First-principles data

Formula  Symmetry  experiment  Method  Result
YbAg4  I4/m  -  DFT-PBEsol  mean linear thermal expansion at 300 K in the full quasi-harmonic approximation by PBEsol 25.0 10⁻⁶/K; share of the other modes' expansion at 300 K that stiffening modes cancel, by PBEsol 0.0 %
LuNiCd₇  #63  -  DFT-PBEsol  mean linear thermal expansion at 300 K in the full quasi-harmonic approximation by PBEsol 27.4 10⁻⁶/K; share of the other modes' expansion at 300 K that stiffening modes cancel, by PBEsol 0.0 %; mismatch with 21 × 10⁻⁶/K of the mean linear thermal expansion at 300 K by PBEsol 0.8 10⁻⁶/K
Y2Ru3Ge5  Ibam  -  DFT-PBEsol  mean linear thermal expansion at 300 K in the full quasi-harmonic approximation by PBEsol 10.1 10⁻⁶/K; share of the other modes' expansion at 300 K that stiffening modes cancel, by PBEsol 0.0 %
Zr₂RuSi₂  #12  -  DFT-PBEsol  mean linear thermal expansion at 300 K in the full quasi-harmonic approximation by PBEsol 7.0 10⁻⁶/K; share of the other modes' expansion at 300 K that stiffening modes cancel, by PBEsol 0.0 %
In₄Sb₃Te  #215  -  DFT-PBEsol  mean linear thermal expansion at 300 K in the full quasi-harmonic approximation by PBEsol 1.6 10⁻⁶/K; share of the other modes' expansion at 300 K that stiffening modes cancel, by PBEsol 84 %
MgSnSb2  P-4m2  -  DFT-PBEsol  mean linear thermal expansion at 300 K in the full quasi-harmonic approximation by PBEsol 3.6 10⁻⁶/K; share of the other modes' expansion at 300 K that stiffening modes cancel, by PBEsol 62 %
antiperovskite La₃InN  #221  -  DFT-PBEsol  mean linear thermal expansion at 300 K in the full quasi-harmonic approximation by PBEsol 8.7 10⁻⁶/K; share of the positive part of the expansion at 300 K that modes with a negative Grüneisen parameter cancel, by PBEsol 0.0 %
Ti₄C₃N  #221  -  DFT-PBEsol  mean linear thermal expansion at 300 K in the full quasi-harmonic approximation by PBEsol 6.3 10⁻⁶/K; share of the other modes' expansion at 300 K that stiffening modes cancel, by PBEsol 0.0 %
MoAlSi  #153  MoAlSi (TaSi2 type, P6222): linear thermal expansion coefficient = 8.9 10⁻⁶/K (along a, mean up to 800 C, X-ray lattice parameters)  DFT-PBEsol  mean linear thermal expansion at 300 K in the full quasi-harmonic approximation by PBEsol 7.5 10⁻⁶/K; share of the other modes' expansion at 300 K that stiffening modes cancel, by PBEsol 0.0 %
Cu₂Si₃P₅  #44  -  DFT-PBEsol  mean linear thermal expansion at 300 K in the full quasi-harmonic approximation by PBEsol 4.4 10⁻⁶/K; share of the other modes' expansion at 300 K that stiffening modes cancel, by PBEsol 23 %
ZrMoC₂  #194  -  PBEsol, fully quasi-harmonic  mean linear thermal expansion at 300 K in the full quasi-harmonic approximation by PBEsol 4.5 10⁻⁶/K
palladinite (PdO)  -  linear thermal expansion coefficient = 6.7 10⁻⁶/K (tetragonal, along a, 293 to 1023 K)  PBEsol, fully quasi-harmonic  mean linear thermal expansion at 300 K in the full quasi-harmonic approximation by PBEsol 6.0 10⁻⁶/K